Simulation summary

compound	space group	case	method	remark	result	measured
SnPt2Se6	-	free-standing 2D crystal	vdW-DF-cx	-	theoretical largest gap near EF 1.671 eV; theoretical HOMO-LUMO gap 1.671 eV	-
TaNbV2N4	P-6m2, #187	ruthenium incorporated on the tantalum sublattice, 1 in 4	DFT-r2SCAN	-	near-Fermi-level density of states (DOS, window half-width ≈ 0.4 eV) 0.341 states/eV per atom	-
TaMo3Rh2Co2	Fmm2	-	DFT-PBEsol	-	formation energy per atom -0.14 eV/atom	-
InAs	P42/mnm	(001) surface, 8.6 Å film	WC	doubtful: it includes the strain energy of another functional's geometry	surface energy γ 0.49 J m-2	InAs (F-43m): surface energy = 0.43 J/m² (single crystal, (110) face, indentation)
Ge	P43212	-	HISS	-	theoretical largest gap near EF 1.309 eV; theoretical HOMO-LUMO gap 1.309 eV	-
Ag2Al	P2/m, #10	mercury incorporated on the silver sublattice (next to 10 Ag and 2 Al), 1 in 16	DFT-PBEsol	-	substitution energy 0.30 eV	-
D022 titanium trialuminide	-	molybdenum incorporated on the titanium sublattice, 1 in 9	optB88-vdW	-	near-Fermi-level density of states (DOS, window half-width ≈ 0.4 eV) 0.415 states/eV per atom	-
chalcopyrite ZnGeSb2	I-42d	-	rSCAN	doubtful: it includes the strain energy of another functional's geometry	formation energy per atom -0.05 eV/atom	-